- 4H-silicon carbide, complex of a Ga substitutional on Si and a Mg substitutional on Si, 4H polytype, charge 0, spin 3/2, on the hexagonal site of Si and the quasi-cubic site of Si, about Cs symmetry, nucleus: Si with 4 C at 1.85 to 1.88 Å, 5.02 Å from the atom with the most spin, mean of 2 alike: HSE06 (remark: the isotropic part lacks core polarization) ²⁹Si isotropic hyperfine coupling constant 9.94 MHz, ²⁹Si dipolar hyperfine coupling T (A∥ = a_iso + 2T) -0.28 MHz
- monoclinic hafnium oxide in P2₁/c, #14, complex of a Si substitutional on Hf and a W substitutional on Hf, net spin 1 μB at charge +1 and 2 μB at charge 0, in a metastable form at charge +1: HSE06 (remark: the carrier changes its orbital on the way; such barriers missed their lab check, and real ones can be far lower) classical electron trapping barrier from configuration-coordinate potential energy curves, defect charge +1 before capture 0.59 eV, non-radiative electron-capture barrier by Marcus theory, starting from charge state +1 0.58 eV
- antipolar o-ZrO₂ (Pbca) with 12.5% Tb cation substitution compensated by 3.12% vacancies on the O sublattice, stress-free, one quasi-random Zr28Tb4O62 cell: HSE06 on r2SCAN+rVV10 geometries (remark: not checked against measurements; 4f levels left out) theoretical energy band gap (counting any defect levels) 5.21 eV
- amorphous In-Ga oxide (In:Ga = 1:5), O atom (bonded to 3 Ga at 1.87 to 1.92 Å), defect-free, quenched sample 6: r2SCAN with semicore states (remark: such values missed their lab check; a learned potential made the glass) electric quadrupole coupling constant C_Q of the O-17 nucleus 4.83 MHz
- formation of Ir(PF₃)₄ and NH₃ from IrH(PF₃)₄ and NH₂ via gas-phase abstraction: PBE0-D3(BJ)//ωB97X-D3(BJ) (remark: the same calculation in ωB97M-V missed its lab check on transition metals' reaction enthalpies; strong spin-orbit coupling is left out) H(products) − H(reactants) at 298 K -99.9 kJ/mol
- OH(ads) on clean Re(0001), coverage 0.95 per nm², intact: r2SCAN+rVV10 shortest O-Re bond length between adsorbate and surface 2.15 Å, maximum adsorption-induced O–H bond length change -0.011 Å
- wurtzite gallium nitride, complex of an In substitutional on Ga and a Ga vacancy, charge -1, spin 1, about Cs symmetry, nucleus: Ga with 4 N at 1.85 to 1.98 Å, 3.3 Å from the atom with the most spin, mean of 2 alike: r2SCAN on HSE06 geometries (remark: the isotropic part lacks core polarization; in a test radical the isotropic part was over 25% off the all-electron value) gallium-69 contact hyperfine constant -11.5 MHz, ⁶⁹Ga anisotropic hyperfine parameter b (A∥ = a + 2b) 0.43 MHz
- amorphous Ga2O3, O atom (of a hydroxyl; neighbours Ga at 1.87 Å (which has 4 O), Ga at 1.98 Å (5 O); H at 0.983 Å; 0.98 Å from the defect) at interstitial H (charge +1; as a hydroxyl; nearest metals Ga at 2.4 Å, Ga at 2.5 Å, Ga at 2.8 Å, Ga at 3.0 Å and Ga at 3.1 Å), 1 eV broadening, energy scale calibrated to ZnO's measured peak: r2SCAN with a full core hole (remark: such values missed their lab check; a learned potential made the glass; includes a lasting rearrangement of the glass) O K-edge onset energy (σ = 0.25 Mb) 533.82 eV, center of mass of the O K-edge XAS spectrum between 528 and 548 eV 539.85 eV, photon energy of the 1st of 3 absorption maxima at the oxygen K edge 538.3 eV, absorption peak position E_peak at the O K edge (peak 2 of 3) 540.5 eV, E_peak (O K-edge absorption, peak 3 of 3) 544.3 eV
- the third transition state in the aqueous cleavage of the Si-O bond of Si(OH)2-O in the ring Si(OH)2O(SiH2O)3 (a cluster model of SiO2) by two HF, 3 further explicit waters, etchant at 1 mol/L, its parts already together, associative path; at this point: Si-O breaks and 4 H transfers: B3LYP-D4/C-PCM Si–O(leaving group) distance 1.862 Å, imag. freq. (abs. value) 344 cm^-1
- isolated Sn adatom on Hf(0001): r2SCAN+rVV10 (remark: this method missed its lab check on metal adatoms; the slab's magnetism may be an artefact) atomic adsorption energy with respect to the isolated atom (negative means binding) -4.436 eV
- SiH₂Cl₂ on Ni-terminated δ-Ni₂Si(100) (b < a < c setting) with 13.4 Si nm⁻² preadsorbed, 1.05 nm² cell: rev-vdW-DF2 Cl–Si bond distance in the adsorbate 2.06 Å, maximum Si-H bond length within the adsorbate 1.49 Å
- bare Si(100), with buckled dimers (p(2×2)), band of the bend of CH bonded to two C and Hf (mixed with the skeletal bend at CH bonded to two C and Hf; the 6th highest in wavenumber of 6 such; 4 modes per cell) at the reacting site after the step HfCp(NMe2)3 → Hf(C5H5)(NMe2)2* + NMe2*, 1.2 nm² cell: r2SCAN+rVV10 (remark: the product may have lower forms) intensity-weighted mean harmonic frequency 840 cm^-1, ω_harm (D in place of H) 647 cm^-1
- gas-phase oxidative-addition pathway from Ru(CH₂CHCH₂)₂ + Si₂H₆ to Ru(CH₂CHCH₂)₂(SiH₃)₂: ωB97M-V//ωB97X-D3(BJ) Eckart tunneling coefficient of the highest-lying transition state at 100 °C 1, Eckart tunneling coefficient of the highest-lying transition state at 200 °C 1, Eckart tunneling coefficient of the highest-lying transition state at 300 °C 1, Eckart tunneling coefficient of the highest-lying transition state at 400 °C 1
- inward transport of O at the Si-terminated hexagonal MoSi₂(10-11) surface, the most weakly bound atom of an adsorbed layer of 5.6 O atoms/nm² (4 per cell), with the others left on the surface, from its most stable site up to 2.15 Å deep to that 2.15 to 4.3 Å deep: rev-vdW-DF2 (remark: not checked against measurements; not the effective barrier, as the route passes a lower minimum that would trap the atom) ETS − EIS without zero-point energy 1.56 eV
- aqueous-phase [Hf(C₂O₄)(OH)(H₂O)₄]+, pentagonal bipyramidal, singlet, ligand bound by 2 carboxyl O; ligand, in any protonation state: oxalate: ωB97M-V/SMD//B3LYP-D4 with no outer waters HOMO energy -10.213 eV, LUMO energy level (E_LUMO, potentially a diffuse state) 0.453 eV, solvation energy from a continuum solvent model -539.7 kJ/mol, molecular dipole moment referenced to the center of mass 29.33 D
- α-cristobalite SiO₂(101) surface with 4.9 single silanol groups per nm², band of the O-H stretch of hydrogen-bonded OH bonded to Si (mixed with the O-H stretch of weakly hydrogen-bonded OH bonded to Hf and Si; the higher in wavenumber of 2 such; one mode per cell) at the reacting site after the step O-HfCl3* + glycol → O-HfCl2(OCH2CH2OH)* + HCl (earlier: HfCl4 binds at O-H and loses Cl as HCl), 1.6 nm² cell: rev-vdW-DF2 (remark: not checked against measurements; the product may have lower forms) absolute IR intensity A per cell (E-field perpendicular to the surface) 190 km/mol